formula; symmetry; method; result
AuCu₃Sn₄; P3̄m1, No. 164; r2SCAN meta-GGA; electronic DOS in a window of about ±0.2 eV centered on the Fermi energy 0.311 states/eV per atom
Zn3ScInSe6; R3; SevenNet-0 (machine-learned potential); softest optical mode frequency at q = 0 (negative if unstable) 48.61 1/cm